DFT results

Calculations on a vacancy of O next to a vacancy of O in monoclinic HfO2 (P21/c) (charge +1, spin 1/2, on the O site with 4 Hf at a mean 2.20 Å and the O site with 3 Hf at a mean 2.08 Å, about C1 symmetry, nucleus: Hf with 6 O at 2.04 to 2.22 Å, 6.28 Å from the atom with the most spin) with HSE06 (remark: hardly checked against measurements for such a metal; the orbital term is left out, and may be large; the isotropic part lacks core polarization) yield an isotropic ¹⁷⁷Hf hyperfine coupling a of 46.4 MHz and an axial ¹⁷⁷Hf hyperfine coupling b (A∥ = a + 2b) of 4.71 MHz.